Simulation summary

DFT-r2SCAN gives Al6Ni2CaSr (Amm2) a mean atomic volume of 19.1 Å³/atom. DFT-PBEsol predicts that NbMoCr2C2 (Pm) has a mean atomic volume of 11.3 Å³/atom. DFT-PBEsol predicts that Hf6CN5 (C2/m) (-1.6% uniaxial strain along [010]) has a distance from hafnium to the furthest atom in its first coordination sphere of 2.287 Å and an average transverse strain of 0.433 %. PET-OMat-S+D3(BJ) (machine-learned potential) predicts that K2Sb2TeSe3 (P1) has an enthalpy of formation of -0.64 eV per atom. OFR2 gives Bi2GaIn (Pmm2) a mean atomic volume of 27.3 Å³/atom. DFT (LDA) predicts that Ga3Zn5La2 (P-4m2) (remark: doubtful: it includes the strain energy of another functional's geometry) has an enthalpy of formation of -0.45 eV per atom. DFT-HSE06 gives RbCs3Se2 (Ibam) a mean atomic volume of 48.7 Å³/atom. PET-OMat-S (machine-learned potential) predicts that CaRbSbCl6 (P312) has an elastic tensor component C44 of 4.90 GPa, a Voigt-Reuss-Hill Poisson ratio ν_VRH of 0.331, a longitudinal sound speed in the polycrystalline material of 2.792 km/s, a S-wave velocity of the polycrystalline material of 1.405 km/s and a Debye characteristic temperature from elastic data of 142.8 K. DFT-r2SCAN predicts that Al8Ir (I4/mmm) (-1.5% biaxial strain in the (110) plane) has a strain component in the direction normal to (110) of 1.087 %. r2SCAN+D3(BJ) predicts that Mo2ZrS8 (C2/m) has a density of states within about 0.4 eV of the Fermi energy of 0.170 states/eV per atom. DFT-PBEsol predicts that Sn2AgAu8 (C2/m) has a unit-cell edge length a of 15.26 Å, a b-axis lattice constant of 4.130 Å, a lattice parameter c of 6.532 Å, a crystallographic density D_x of 16.02 g/cm^3, a nearest-neighbor distance averaged over all atoms of 2.868 Å and a cell angle beta (conventional cell) of 104.7 deg. DFT-PBEsol predicts that Pb2CaTe3 (P-3m1) has an elastic tensor component C13 of 34.18 GPa, an elastic tensor component C33 of 64.17 GPa, an elastic tensor component C44 of 39.47 GPa, a Voigt-Reuss-Hill Poisson ratio ν_VRH of 0.262, a longitudinal sound speed in the polycrystalline material of 3.290 km/s and a S-wave velocity of the polycrystalline material of 1.870 km/s.